First-principles data

crystal  case  method  ¹⁷O hyperfine coupling (Axx + Ayy + Azz)/3 [MHz]  uniaxial hyperfine constant b of the oxygen-17 nucleus (A∥ = a + 2b) [MHz]  ¹⁷O quadrupolar coupling constant CQ [MHz]  N↑ − N↓ in the atom's Voronoi cell [electrons]
alpha-aluminum oxide  pair made of a native O interstitial and substitutional La on the Al site, charge +2, spin 1, about C1 symmetry, nucleus: O with 4 Al at 1.86 to 2.02 Å, 4.81 Å from the atom with the most spin  DD-PBE0 on HSE06 geometries  -10.5  -7.49  1.93  0.082